## LiBO<sub>2</sub> (space group Pna2<sub>1</sub>)
r²SCAN, for one domain at 0 K results
unsigned longitudinal piezoelectric modulus d in the c direction: 2.1 pC/N

## Ba<sub>4</sub>SnSbI (space group Imma)
r²SCAN+rVV10 results
heat of formation: -1.1 eV/atom